Simulation summary

Task: estimate the rev-vdW-DF2 result for the band of the Si-H stretch of SiH bonded to three Si (2 modes per cell) at the reacting site before the step Cl* + H* → HCl(g) (at two bonded surface atoms (Si-Cl and Ge-H)) on otherwise hydrogen-covered silicon (110) face (1.3 nm² cell).
Answer: average interatomic distance in the bonds that stretch 1.503 Å

Q: What does r²SCAN+rVV10 give for the band of the Si-N stretch of NH bonded to Hf and Si (mixed with the motion of the slab's own bonds; one mode per cell) at the reacting site after the step N-H* + HfCl4 → N-HfCl3* + HCl on α-cristobalite SiO2(101) surface with 4.9 NH2/nm² (1.6 nm² cell) (remark: one of several forms of this termination; the product may have lower forms)?
A: The average interatomic distance in the bonds that stretch is 1.696 Å, the Cartesian interatomic force constant along the bond is 21.0 eV/Å² and the participation of the named motion in the band is 45 %.